DFT results

When a surface Hf atom (bonded to 5 O and N, and to O of the adsorbate; 1.1 Å below the adsorbate-free surface's top heavy atom) beside intact adsorbed O3 on HfO2(001) (monoclinic, aminated, 3.8 bridging NH2 + 3.8 bridging OH per nm²) (coverage 0.95 per nm²) is calculated with r2SCAN ΔSCF on r2SCAN+rVV10 geometries (remark: its lab check passed, but had no case like this; the surface is metastable, as it has a lower form; at best metastable, as a reacted form is lower; a bond of the surface opens; less sure for a transition metal in a compound), the Hf 4f7/2 chemical shift referenced to the substrate's own Hf 4f7/2 line is -0.24 eV, the initial-state contribution to the Hf 4f7/2 core-level shift relative to the substrate peak is -0.39 eV and the final-state (screening) contribution to the Hf 4f7/2 binding energy shift from the substrate line is 0.15 eV.